Calculated properties

rev-vdW-DF2 gives Mo2N (I41/amd) (+1.5% uniaxial strain along [100]) an average DOS within approximately ±0.2 eV of the Fermi level of 0.665 states/eV per atom.
GGA-PBE gives NaBiTeSe (P3m1) (P3m1 order with 50% unlike pairs) an E$_{rel}$ (reference: P3m1 ordering, 33% unlike pairs) of 19.22 meV per atom.
B3LYP gives CuAu-ordered Ga$_{0.5}$Al$_{0.5}$N a calculated bandgap of 4.4 eV.
r²SCAN predicts that rutile (O$_2$Ti) (-1.5% (001) biaxial strain) has a lowest ω$_{opt}$(Γ) (< 0 if imaginary) of 107.2 cm⁻¹.
DFT-LDA predicts that L11 CuNi (uniaxially strained by -2.4% along [1$\bar{1}$00]) has a Fermi velocity averaged over the Fermi surface of 3.761 10⁵ m/s and an E$_{strain}$ of 5.518 meV per atom.
GGA-PBEsol gives ordered HgSe$_{0.2}$Te$_{0.8}$ (I4/mmm, #139) an average DOS within approximately ±0.2 eV of the Fermi level of 0.532 states/eV per atom.
revPBE+D3(BJ) gives AlAs$_3$In$_2$ (P3m1, #156) a shear modulus (VRH average) of 29.88 GPa, a Young's modulus (Voigt–Reuss–Hill average) of 77.32 GPa, a C$_{11}$ of 108.2 GPa, a C$_{12}$ of 41.98 GPa and a C$_{13}$ of 35.73 GPa.
EAM (force field) gives Co$_6$NiPt (P$\bar{6}$m2, #187) (uniaxially strained by -1.6% along [0001]) a mean atomic volume of 11 Å3/atom.
MACE-MPA-0 (machine-learned potential) gives CoPdNi (P3m1) (-3% biaxial strain in the (11-20) plane) a mean atomic volume of 12 Å3/atom.
PBE+SOC gives AgAl (P-6m2) an average DOS within approximately ±0.2 eV of the Fermi level of 0.239 states/eV per atom and a Fermi velocity averaged over the Fermi surface of 9.954 10⁵ m/s.
GGA-PBEsol predicts that 3C-CSi (F$\bar{4}$3m, #216) (uniaxially strained by +1.2% along [001]) has a CBM effective mass of 0.29 mₑ. When unstrained CSi (cubic, F-43m) is measured, the electron mass is 0.345 m_e (average mass at X valley).
PBE+D3(BJ) predicts that CdISbSn (Pmmn, #59) has an average DOS within approximately ±0.2 eV of the Fermi level of 0.364 states/eV per atom.